DFT results

formula & space group & system & functional & remark & result \\
\hline
Hf$_2$ZnN & #194 & at 1.5 gigapascals & r2SCAN & - & unit cell dimension a 3.212 angstrom; lattice constant c 13.77 angstrom; density ρ 11.78 g/cc; mean nearest-neighbour distance 2.392 angstrom; shortest Zn–X distance (X in the first shell) 2.883 angstrom; d$_{max}$ from Zn to its first coordination shell 3.212 angstrom \\
RbNbSe$_3$ & #36 & (001)-plane biaxial strain: -1% & PBEsol & - & elastic strain energy 0.774 meV/atom; mean in-plane stress σ$_∥$ (positive = tensile) -0.459 GPa \\
Be$_3$Mg$_3$S$_5$Te & #156 & - & MACE-MPA-0 (machine-learned potential) & without LO-TO splitting & maximum zone-center phonon frequency (no LO-TO splitting) 562 cm^-1 \\
FrGaO$_2$ & #122 & - & HSE06 & - & calculated band gap E$_g$ 4.52 eV \\